DFT results

Formula	Space group	Functional	Remark	Formation energy [eV/atom]
Ag2Co2Ca3SrN2	Fmmm	OFR2	doubtful: it includes the strain energy of another functional's geometry	-0.51
In2SeS	Cm	rev-vdW-DF2	-	-0.54